Computed values

[DFT (PBE)] NbTa2Na3O9 (P-3m1) (remark: doubtful: the cell and its end members may not have kept one structure): excess enthalpy over a mechanical mixture of Pm-3m NaTaO3 and Pm-3m NaNbO3 = 0.326 meV atom⁻¹